NaLi4Cl5 in R-3m
functional: r²SCAN
atomic volume: 18 Å³ per atom

Ga2In2PAs3 on Ga4AsSb3 at −1% strain, anion first
functional: GGA-PBEsol
strain magnitude in the barrier: 2.05 %

LaSn in Cmcm
functional: GGA-PBE
atomic volume: 32 Å³ per atom

Ca3Au2 in R-3, (0001) surface
functional: GGA-PBE
E_surf: 0.6 J m-2

BiIrTe in P21/c
functional: r2SCAN+rVV10
magnetization M: 0.0 μB per atom

NbGa2 in I41/amd
functional: r²SCAN
atomic volume: 16 Å³ per atom

NaSrPd4 in Cmmm
functional: LDA
magnetization M: 0.0 μB per atom

Si: silicon with 4 C added, structure 4e3e0c
functional: our DFT code (PBEsol)
E_rel (start = 0): 1.20 eV

Ag on Pd(100), at 250 K and 0.2 ML/s
functional: VASP (PBE)
activation barrier for downward interlayer transport: 0.469 eV
log10 island density (cm^-2): 13.07
exposed seed fraction at a nominal coverage of 1 ML: 22.1 %
atoms entering the seed layer via the exchange mechanism: 0.0 %

CrOCl in Pmmn
functional: r2SCAN+rVV10
theoretical density: 3.64 g/cc
energy above the lowest-energy combination of other phases: 29 meV/atom
cohesive energy of the solid: 4.70 eV atom⁻¹
measured: density = 3.5 g/cm³

Cu with 0.15% In, 70 nm grains and Σ5(310) boundaries
functional: our DFT code (PBE) with saddles
solvent diffusion activation energy in the segregant-covered boundary: 1.07 eV
solute remaining in the grains: 0.000 at%
E_segr: -0.846 eV
log₁₀(t_f/h): 3.56

Cs2Pd3Hg4Bi in R-3m, without spin polarization
functional: r²SCAN
E_f: -0.3 eV atom⁻¹

LaPa3As in I4/mmm
functional: r²SCAN
atomic volume: 26 Å³ per atom

Mg2Zr3 in P-3m1
functional: r2SCAN+rVV10
calculated E_gap: 0.0 eV

Pd2ZrTe4 in P-3m1
functional: r2SCAN+rVV10
magnetization M: 0.0 μB per atom

Hf7Rh8Hg3Cd2 in P4/mmm, (001) surface, another cut
functional: r2SCAN+rVV10
E_surf: 0.7 J m-2